Simulation summary

We ran HSE06 + SOC on electrons in Ag2HgSiTeS3 (Cm) and found that its (PF/τ)_max (300 K, abs(S) ≥ 100 μV/K) is 1.8 ×10¹⁰ W/(m K² s), its (PF/τ)_max (600 K, abs(S) ≥ 100 μV/K) is 5.2 ×10¹⁰ W/(m K² s) and its (PF/τ)_max (900 K, abs(S) ≥ 100 μV/K) is 22 ×10¹⁰ W/(m K² s).

When holes in Ca3MoO6 (P21/c) is calculated with r2SCAN + SOC (remark: The holes are so heavy that they may hop rather than move in bands, which the calculation assumes), the maximum PF/τ at 300 K is 16 ×10¹⁰ W/(m K² s), the maximum PF/τ at 600 K is 18 ×10¹⁰ W/(m K² s) and the maximum PF/τ at 900 K is 18 ×10¹⁰ W/(m K² s).